Task: estimate the ωB97M-V on a saddle from the learned potential OrbMol-v2 result for gas-phase H<sub>2</sub>O activation by CoCl<sub>2</sub> through oxidative addition to yield CoH(OH)Cl<sub>2</sub> (remark: not checked against measurements; DFT didn't confirm this saddle).
Answer: transition-state electronic energy relative to the separated reactants (quartet path) 259.5 kJ/mol

Q: What does PBE0-D3(BJ) on a saddle from the learned potential OrbMol-v2 give for the abstraction reaction GeCl<sub>2</sub> + GeH<sub>3</sub> → GeCl + GeH<sub>3</sub>Cl in the gas phase (remark: not checked against measurements; DFT didn't confirm this saddle)?
A: The ΔE<sub>el</sub>(TS) vs. isolated reactants for the S = 1/2 path is -24.1 kJ mol⁻¹.

Q: What does PW6B95-D3(BJ) on a saddle from the learned potential OrbMol-v2 give for the gas-phase reaction Hf(CH3)2Cp2 + Si(OH)(OSiH3)3 → Hf(CH3)2Cp(OH) + Si(OSiH3)3(cyclo[CHCHCHCHCH]) (second reactant: a molecular model of a lone silanol; surface modeled: silica) (remark: not checked against measurements; DFT didn't confirm this saddle)?
A: The electronic energy of the singlet transition state relative to the separated reactants is 128.0 kJ mol⁻¹.

Task: estimate the ωB97M-V on a saddle from the learned potential OrbMol-v2 result for the ligand redistribution MoH<sub>2</sub>(O)Cl<sub>2</sub>(g) + SiH<sub>4</sub>(g) → MoH<sub>3</sub>(O)Cl(g) + SiH<sub>3</sub>Cl(g) (remark: not checked against measurements; DFT didn't confirm this saddle).
Answer: electronic energy of the singlet transition state relative to the separated reactants 76.0 kJ mol⁻¹